Simulation summary

thermal ALD of Mo on Mo(321) from Mo(C6H6)2, then H2O, doses: 10 Pa for 2 s then 100 Pa for 10 s, with 5 s purges | a mean-field microkinetic model on optB88-vdW//rev-vdW-DF2 (worse than guessing on published processes) (remark: this model missed its lab check; every site acts as a step edge in the model; the precursor already loosens a ligand as it lands; the model has no sink for the precursor's carbon, so any that stays limits growth; saturation is unsure, as dense layers rebuild the surface; self-limited growth, with solid Mo2C favoured) | net Mo GPC at 300 °C: 2.4 atoms/nm²
thermal ALD of Mo5Si3 on Si-terminated Mo5Si3(110) from MoI4, then SiH4, then H2, doses: 10 Pa for 2 s then 100 Pa for 10 s then 100 Pa for 10 s, with 5 s purges | a mean-field microkinetic model on RPBE//rev-vdW-DF2 (worse than guessing on published processes) (remark: this model missed its lab check; growth from the precursor alone may be false; some by-products' volatility is assumed; unlimited, CVD-like growth from an endless supply of gas, off the film's composition) | net Mo GPC at 400 °C: 4.1 atoms/nm² | net Si GPC at 400 °C: 8.3 atoms/nm²